Calculated properties

parallel bilayer of HfS2 in AbC CaB stacking, bottom-up stacking notation, uppercase anions
functional: rev-vdW-DF2
remark: not checked against measurements; sensitive to the choice of valence shells
relative energy with respect to AbC AbC stacking: 74.18 meV per unit cell
perpendicular distance between facing atomic planes of neighbouring layers: 3.493 Å

Y-doped ZnO (P63mc, 2.78% of Zn sites substituted, 1.2×10²¹ cm⁻³), periodic neutral impurities, r2SCAN lattice of the undoped host, spin-orbit coupling neglected
functional: HSE06 on r²SCAN geometries
remark: this method missed its lab check
electron optical mass parallel to c for the rigid-band host at equal carrier concentration: 0.435 m0
m*_opt ⊥ c (undoped host, rigid bands, same n): 0.453 m0

molybdenum–technetium neutral-atom pair in isolation, state: lowest found, energy reference: free atoms
functional: scalar-relativistic Hartree-Fock
remark: not checked against measurements
interaction energy ΔE_int at 1.3 Å: 41.06 eV
interaction energy ΔE_int at 1.4 Å: 25.20 eV
interaction energy ΔE_int at 1.5 Å: 15.88 eV
interaction energy ΔE_int at 1.6 Å: 10.41 eV
interaction energy ΔE_int at 1.8 Å: 5.448 eV
interaction energy ΔE_int at 2 Å: 3.336 eV

gas-phase DEA reaction SiH3Cl + e⁻ → SiH2Cl⁻ + H
functional: PBE0-D3(BJ)//ωB97X-D3(BJ)
remark: not checked against measurements
thermochemical reaction threshold ΔE(0 K): 1.94 eV

bromine–cadmium neutral-atom pair in isolation, state: lowest found, energy reference: free atoms
functional: scalar-relativistic PBE0
remark: not checked against measurements
interaction energy ΔE_int at 0.3 Å: 10110.1 eV
interaction energy ΔE_int at 0.35 Å: 6836.1 eV
interaction energy ΔE_int at 0.4 Å: 4849.8 eV
interaction energy ΔE_int at 0.45 Å: 3420.4 eV
interaction energy ΔE_int at 0.5 Å: 2453.0 eV
interaction energy ΔE_int at 0.6 Å: 1372.8 eV

amorphous Ga-Zn oxide (Ga:Zn = 1:2), O atom (bonded to 3 Ga; 2.98 Å from the defect) at interstitial H (charge -1; as H on metal; nearest metals Zn at 1.6 Å, Zn at 1.7 Å, Zn at 2.9 Å, Ga at 3.0 Å and Zn at 3.2 Å)
functional: DFT-r2SCAN
remark: not checked against measurements; a learned potential made the glass; usually not the lowest form at this charge; without the cell's charged background, about 0.2 eV higher per unit of positive charge; with the core hole its sign may differ
initial-state O 1s binding energy relative to the average for oxygen in the defect-free film: 0.07 eV
initial-state O 1s core-level shift (CLS) from the same atom's binding energy in the pristine structure: 0.10 eV

bare TiN(100) versus amorphous SiO2 with 4.1 OH per nm², initial uptake of Mo(C6H6)2 after the inhibitor acetic acid (100 Pa; a full layer wherever it stays), precursor at 10 Pa
functional: transition-state theory on rev-vdW-DF2//r²SCAN+rVV10 (no better than guessing on published processes)
remark: this method missed its lab check on sticking probabilities; first steps on ideal surfaces, not a film's selectivity; one patch of a glass that a learned potential made; the slab has a lower form; this approach missed its lab check on selectivity; uptake on SiO2 is rough; uptake on TiN(100) is rough
log₁₀ of the uptake selectivity ratio, TiN(100) over SiO2, at 150 °C: -23.8

hydroxylated m-HfO2(-111) with terminal and bridging OH coverages of 2.3 and 2.3 nm⁻², Se atom (in HSe; bonded to H, and to Hf of the surface; accepting an H bond from O) of reacted H2Se (split into HSe (on Hf) and H (on O)), surface coverage 0.76 nm⁻²
functional: HSE06 ΔSCF on r²SCAN+rVV10 geometries
remark: not checked against measurements; other products may be lower
Se 3d5/2 CLS relative to Se coordinated to 2 H in an isolated H2Se molecule: -3.45 eV

bare CoSi2(111), ending in a Si-Co-Si trilayer, surface Co atom (bonded to 7 Si, and to Cl and Mo of the adsorbate; 0.4 Å below the adsorbate-free surface's top heavy atom) beside reacted MoCl5 (split into Cl3Mo (on Co and Si), Cl (on Co and Si) and Cl (on Si)), coverage 0.91 per nm²
functional: r²SCAN ΔSCF on r²SCAN+rVV10 geometries
remark: its lab check passed, but had no case like this; other products may be lower
Co 2p3/2 BE shift from the substrate signal: -0.14 eV
Co 2p3/2 CLS in the initial-state approximation, relative to the substrate peak: 0.12 eV
relaxation contribution to the Co 2p3/2 chemical shift with respect to the substrate peak: -0.26 eV

sphalerite-type AlN with Sc occupying 27.1% of the cation sublattice, σ = 0, single SQS configuration, Al35Sc13N48
functional: HSE06 on r²SCAN+rVV10 geometries
remark: not checked against measurements
ΔE relative to wurtzite: 102.7 meV per formula unit

RhSi in Pnma, free-standing 0.62 nm diameter [001] nanowire, 14 atoms per repeat, as Rh7Si7
functional: PBEsol on rescaled r²SCAN geometries
remark: this method missed its lab check on elements' work functions
workfunction ϕ: 4.46 eV

the reaction Zn(N(CH3)2)(C2H5)* → Zn(C2H5)* + N(CH3)2* on Mo(110)
functional: rev-vdW-DF2
remark: this method missed its lab check; only an estimate, as no saddle converged
forward barrier E_a,fwd, referenced to the adsorbed reactant: 0.14 eV
transition-state energy referenced to the vapour-phase reactant: -2.54 eV

dissociation of ScCl3(AsH3)⁻ into ScCl2(AsH3) and Cl⁻ in the gas phase
functional: ωB97M-V//ωB97X-D3(BJ)
remark: not checked against measurements; unsure, as CCSD(T) disagrees
D(0 K): 2.81 eV

clean Ir(111) surface, O atom (in C4CrO4; bonded to C; O-C 1.17 Å) of reacted Cr(CO)6 (split into C4CrO4 (on Ir) and 2 × CO (on Ir)), surface coverage 0.98 nm⁻²
functional: r²SCAN ΔSCF on r²SCAN+rVV10 geometries
remark: its lab check passed, but had no case like this; other products may be lower
O 1s binding energy (referenced to the Fermi level, calibrated to one measured line): 530.76 eV

O in place of one Ni atom 1.7 Å below the ferromagnetic Ni(100) surface, O relaxes off the site
functional: rev-vdW-DF2
height of the oxygen atom over the uppermost atoms of the pristine surface: 0.71 Å
off-site relaxation distance of oxygen: 2.40 Å
nearest O–Ni separation: 1.90 Å
Bader charge on O: -0.92 e
change in the slab's magnetic moment: -0.9 μB
maximum displacement of the host atoms: 0.05 Å

rhombohedral LaAlO3 in R-3c, Sn on Al's site
functional: HSE06 + a hydrogenic model with r²SCAN's band mass
remark: r2SCAN misplaces the host's 4f levels; the host's gap may be too narrow; this method missed its lab check
trap level E_t − E_v (+1/0): 5.41 eV
trap depth E_c − E_t (+1/0): 0.01 eV

bare Co(0001), reaction MoCp2H2 → MoH(C5H5)2* + H* (MoCp2H2 = bis(cyclopentadienyl)dihydridomolybdenum), 0.84 nm² cell, gas at 10 Pa
functional: transition-state theory on r²SCAN+rVV10
remark: this method missed its lab check on sticking probabilities
log10 of the backward rate constant (s⁻¹) at 250 °C: 9.5
log10 of the probability of reaction per gas-surface collision at 250 °C: 0.0

the intermediate in the aqueous cleavage of the Si-H bond of Si(OSiH3)3-H (a cluster model of silicon's native oxide) by F⁻ with NH4⁺, 3 further explicit waters, etchant at 1 mol/L, its parts already together, associative path; at this point: adduct
functional: B3LYP-D4/C-PCM
Si-H bond distance (bond to the leaving group): 1.476 Å
d(Si–F) of the new bond: 1.799 Å
angle between the newly bound group and the leaving group at the reaction center: 87 °

amorphous TiO2 with 4.1×10¹⁴ OH/cm², reaction MoCl5 → MoCl4* + Cl* at a full inhibitor layer of acetylacetone (enol) (bound by Hacac + OH* → C5H7O2* + H2O; 2.0 per nm²), less one molecule per cell,, in-plane cell area 1.46 nm², pressure of the gas 10 Pa
functional: transition-state theory on HSE06-D3(BJ)//r²SCAN+rVV10
remark: not checked against measurements; from a constrained structure, not a true saddle; one patch of a glass that a learned potential made; the true top may be higher; with estimated vibrations
lg(k/s⁻¹) for the reaction starting from the adsorbed state, 400 °C: 6.9

SiMe2(NMe2)2 adsorbed on bare cubic TaN(100), distorted, undissociated, 0.65 molecules/nm²
functional: rev-vdW-DF2
remark: partly dissociated, with a bond stretched by over 18%; the thin slab distorts; the surface is metastable, as it has a lower form
shortest N(adsorbate)-Ta(surface) bond length: 2.29 Å

PtAl in P213, free-standing 1.18 nm diameter [111] nanowire, 64 atoms per repeat, as Al32Pt32
functional: RPBE on rescaled r²SCAN geometries
N(E_F): 0.431 states/(eV atom)

gas-phase dissociative ionization e⁻ + TeCl(SMe) → Te(SMe) + Cl⁺ + 2 e⁻
functional: B2GP-PLYP-D3(BJ)//ωB97X-D3(BJ)
remark: not checked against measurements
thermochemical reaction threshold ΔE(0 K): 15.43 eV

the reaction SiH4* + Cl* → SiH3* + HCl* on W(110)
functional: harmonic transition-state theory on optB88-vdW//rev-vdW-DF2
remark: the same calculation in rev-vdW-DF2 missed its lab check on barriers; only an estimate, as no saddle converged
log10 of the forward rate constant in s⁻¹ at 200 °C, per site at unit coverages: -8.0
log10 of the forward rate constant in s⁻¹ at 300 °C, per site at unit coverages: -4.1
log10 of the forward rate constant in s⁻¹ at 400 °C, per site at unit coverages: -1.3
common logarithm of the rate constant of the back reaction in s⁻¹ per site, at 300 °C and unit coverages: 11.6

amorphous In-Ga-Zn-O (In:Ga:Zn = 3:2:1), Ga atom (bonded to 4 O; 3.83 Å from the defect) at an O vacancy holding two H (charge 0; as two H on metals; the missing O was bonded to 2 In and 1 Zn; nearest metals In at 2.0 Å, Zn at 2.3 Å, In at 2.4 Å, Ga at 2.8 Å and Ga at 3.4 Å)
functional: LAK on r²SCAN geometries
remark: such values missed their lab check; a learned potential made the glass
gallium-71 quadrupolar coupling C_Q: 28.6 MHz